Calculations on the reaction Ru(EtCp)2* → Ru(cyclo[C(CHCH3)CHCHCHCH])(EtCp)* + H* on Ru(0001) precovered with 1.3 (EtCp) per nm² (cell cross-section 1.59 nm^2) with harmonic transition-state theory on r²SCAN+rVV10//rev-vdW-DF2 (remark: the same calculation in rev-vdW-DF2 missed its lab check on clean surfaces' barriers; any barrier to entering the layer is left out; may be too fast, as any rise to the separated fragments isn't counted) yield a log10 of the reactive sticking probability at 300 °C, assuming no blocking by the layer of 0.0.
Calculations on the dissociation of an isolated MoO2H molecule into MoO2 and H⁻ upon capture of a free electron with PBE0-D3(BJ)//ωB97X-D3(BJ) (remark: not checked against measurements) yield a 0 K thermochemical limit for the reaction of 2.34 eV.
With HSE06 on r²SCAN geometries, we obtain for the nearest metal to an H on metal at interstitial H (charge -1) in a-InGaZnO4 obtained at a quenching rate of 3 K ps⁻¹ (remark: such values missed their lab check; a learned potential made the glass; some sites include a lasting rearrangement of the glass; most sites probably have a lower form) a mean absolute ⁷¹Ga quadrupolar coupling constant C_Q over 6 sites where that atom is Ga of 14.9 MHz, a min abs(C_Q) of ⁷¹Ga for 6 sites with Ga as that atom of 7.2 MHz, a highest gallium-71 quadrupolar coupling magnitude C_Q across 6 sites where the atom is gallium of 27.9 MHz and a 1σ site-to-site scatter of the unsigned ⁷¹Ga quadrupole coupling C_Q (e²qQ/h) for 6 sites where the atom in question is Ga of 8.0 MHz.
With transition-state theory on ωB97M-V//r²SCAN+rVV10, we obtain for the reaction O-H* + O-Hf(NEt2)3* → (O)2Hf(NEt2)2* + HNEt2 (later ligand exchange; following O-H* + Hf(NEt2)4 → O-Hf(NEt2)3* + HNEt2; the grafted Hf is bonded to one O of the surface) on non-crystalline SiO2 with 4.1 surface OH per nm² (periodic surface cell, 1.45 nm²) (remark: r2SCAN+rVV10 missed its lab check on barriers; may be largely strain; one patch of a glass that a learned potential made) a log10 of k in 1/s for the activated step at a temperature of 100 °C of 11.2, a log10 of k in 1/s for the activated step at a temperature of 200 °C of 11.5, a log10 of k in 1/s for the activated step at a temperature of 300 °C of 11.7 and a log10 of k in 1/s for the activated step at a temperature of 400 °C of 11.8.
With ωB97X-D3(BJ), we obtain for gaseous In(SiMe3)Cl2⁻ (doublet, anion of: dichloro(trimethylsilyl)indium) an In–Si interatomic distance of 2.584 Å, an In(center)–Cl(ligand) distance of 2.475 Å, a Cl-In-Cl bond angle of 105 deg, a smallest Cl–In–Si bond angle of 101 deg and a max. bond angle Cl-In-Si of 103 deg.
Calculations on gallium at the arsenic position (Ga_{As}) in monoclinic As2Se3 in P21/c (Wyckoff 4e, CN = 3 (Se), ⟨d⟩ = 2.42 Å, μ = μ(pure element) for each species) with HSE (remark: not checked against measurements) yield a defect formation enthalpy with the Fermi energy at midgap of -0.78 eV, a favoured charge state with the Fermi energy at the middle of the band gap of 0.00 e and a defect formation energy ΔHD,q (q = 0, EF = EV) of -0.78 eV.
Calculations on a two-dimensional α-type In2Se3 monolayer (at -2% biaxial strain, in a form that is polar, but stacked as AbBaC, on the polar form's lattice) with GGA-PBEsol (remark: not checked against measurements) yield a relative energy (polar phase set to zero) of 12.90 meV per 5-atom cell.
With scalar-relativistic r²SCAN, we obtain for the Rb–Tl pair (neutral atoms, isolated) (zero of energy at infinitely separated atoms, lowest electronic state obtained) (remark: not checked against measurements) a potential energy of interaction with the atoms 0.8 Å apart of 687.4 eV, a potential energy of interaction with the atoms 0.9 Å apart of 425.3 eV and a potential energy of interaction with the atoms 1 Å apart of 269.2 eV.